Calculated properties

gaseous ZrMeF⁻ (doublet, anion of: fluoro(methyl)zirconium) was studied in B2GP-PLYP-D3(BJ)//ωB97X-D3(BJ) (remark: spin-contaminated), where its electronic energy difference E(quartet) − E(doublet) equals 0.44 eV.
Within r2SCAN+rVV10, MoF6 adsorbed on a-Si3N4 with 4.3 NH2/nm² and 4.3 NH/nm² (in-plane cell area 1.16 nm²) (remark: one patch of a glass that a learned potential made; the slab has a lower form) is found to have a change in surface dipole moment per simulation cell upon adsorption (positive when its positive end faces outward) of -0.67 e Å, a ZPE correction to E_ads of 0.10 eV and an entropy of adsorption in the harmonic approximation at 250 °C and 1 bar of -183 J/(mol K).
Within ωB97X-D3(BJ), gaseous V(vinyl)Cl3⁺ (triplet, rearranged, cation of: trichloro(vinyl)vanadium) is found to have a ZPE of 1.302 eV.
Within vdW-DF2, AlEt3 adsorbed on bare RuAl(110) (adsorbed without dissociation, 1.00/nm²) is found to have a closest bonding distance of adsorbate Al to surface Ru of 2.60 Å.
the gas-phase dissociative electron attachment e⁻ + RhMe(CO)2 → Rh(CO)2 + CH3⁻ was studied in r2SCAN-D4//ωB97X-D3(BJ) (remark: not checked against measurements), where its thermochemical onset at 0 K equals 2.32 eV.
Within PBEsol ΔSCF on r2SCAN geometries, the Al-vacancy pair (AlGa–VIn) in IGZO (InGaZnO4) [P2/m, No. 10] (Ga and Zn ordered in rows, charge -3, on the In site with 6 O at 2.15 to 2.21 Å, atom: Al with 5 O at 1.78 to 2.13 Å, part of the defect) (remark: such values missed their lab check, which had only other elements) is found to have an Al 2p core-level binding energy shift relative to substitutional Al on the Ga site in charge state 0 of -0.93 eV.
Within r2SCAN on r2SCAN+rVV10 geometries, a W atom (bonded to 6 F, and to O of the surface) of intact adsorbed WF6 on Mo(110), with half a layer of O in threefold hollows (2×1) (coverage 0.89 per nm²) is found to have a ground-state QTAIM charge of W of 3.28 e, a q_Bader(W) with the core hole (hole charge included) of 2.90 e and a screening electrons gained by the adsorbate with the core hole (Bader count, which overstates charge transfer) of 1.20.
Within RPBE//rev-vdW-DF2, the dissociation step *CH2NC → *CH2 + *CN on the (100) facet of CoSi terminated by both Co and Si (remark: not checked against measurements) is found to have a reaction energy at infinite separation of the adsorbed species of -0.04 eV.